First-principles data

With r²SCAN, we obtain for Ba2 Ge1 Pt3 Sn4 (P-4m2, No. 115) a Drude plasma frequency of 3.47 eV, a Fermi-surface rms average of vF of 5.16 ×10⁵ m/s, a product of resistivity and mean free path of 22.9 ×10⁻¹⁶ Ω m², a lowest plasma frequency ωp of 2.02 eV, a largest principal plasma frequency of 4.00 eV and a ρλ along the most favorable axis of 17.9 ×10⁻¹⁶ Ω m². Calculations on Y2Ir4InSn3 (P-4m2) with r²SCAN yield a Drude plasma frequency of 3.73 eV, a Fermi-surface rms average of vF of 4.18 ×10⁵ m/s, a product of resistivity and mean free path of 16.5 ×10⁻¹⁶ Ω m², a lowest plasma frequency ωp of 2.94 eV, a largest principal plasma frequency of 4.07 eV and a ρλ along the most favorable axis of 14.5 ×10⁻¹⁶ Ω m². With r²SCAN, we obtain for Zr2Rh3In (P-3m1) a Drude plasma frequency of 3.25 eV, a Fermi-surface rms average of vF of 2.86 ×10⁵ m/s, a product of resistivity and mean free path of 14.5 ×10⁻¹⁶ Ω m², a lowest plasma frequency ωp of 3.18 eV, a largest principal plasma frequency of 3.39 eV and a ρλ along the most favorable axis of 12.9 ×10⁻¹⁶ Ω m². With r2SCAN+rVV10, we obtain for Ba3Pd2As4 (C2/m) a Drude plasma frequency of 2.39 eV, a Fermi-surface rms average of vF of 3.94 ×10⁵ m/s, a product of resistivity and mean free path of 38.7 ×10⁻¹⁶ Ω m², a lowest plasma frequency ωp of 1.23 eV, a largest principal plasma frequency of 3.03 eV and a ρλ along the most favorable axis of 26.0 ×10⁻¹⁶ Ω m². With r²SCAN, we obtain for LiHoSn (P63mc) a Drude plasma frequency of 1.84 eV, a Fermi-surface rms average of vF of 4.02 ×10⁵ m/s, a product of resistivity and mean free path of 62.8 ×10⁻¹⁶ Ω m², a lowest plasma frequency ωp of 1.64 eV, a largest principal plasma frequency of 1.93 eV and a ρλ along the most favorable axis of 59.6 ×10⁻¹⁶ Ω m². Calculations on Ag1 Au12 Mg3 (P4/mmm, No. 123) with r²SCAN yield a Drude plasma frequency of 7.43 eV, a Fermi-surface rms average of vF of 11.3 ×10⁵ m/s, a product of resistivity and mean free path of 10.4 ×10⁻¹⁶ Ω m², a lowest plasma frequency ωp of 7.22 eV, a largest principal plasma frequency of 7.53 eV and a ρλ along the most favorable axis of 10.2 ×10⁻¹⁶ Ω m². With r²SCAN, we obtain for Au8 Bi3 La1 (R3m, No. 160) a Drude plasma frequency of 2.37 eV, a Fermi-surface rms average of vF of 4.54 ×10⁵ m/s, a product of resistivity and mean free path of 43.3 ×10⁻¹⁶ Ω m², a lowest plasma frequency ωp of 2.36 eV, a largest principal plasma frequency of 2.38 eV and a ρλ along the most favorable axis of 42.8 ×10⁻¹⁶ Ω m². With r²SCAN, we obtain for Fe4 Nb4 Si7 (I4/mmm, No. 139) a Drude plasma frequency of 2.15 eV, a Fermi-surface rms average of vF of 2.16 ×10⁵ m/s, a product of resistivity and mean free path of 25.3 ×10⁻¹⁶ Ω m², a lowest plasma frequency ωp of 2.04 eV, a largest principal plasma frequency of 2.36 eV and a ρλ along the most favorable axis of 22.6 ×10⁻¹⁶ Ω m².